HSE06 predicts that polar o-phase HfO₂ (Pca2_1) doped with La on 6.25% of cation sites, with 1.56% of the O sites vacant for charge compensation and a further 1.56% vacant uncompensated (cell and ions relaxed to zero stress, single Hf₃₀La₂O₆₂ SQS cell) (remark: not checked against measurements) has a calculated electronic band gap (counting any defect levels) of 1.3 eV.